Calculated properties

compound, symmetry, method, calculated band gap in the presence of spin-orbit coupling [eV]
BaCu4Sb2, No. 166, DFT-HSE06, 0.00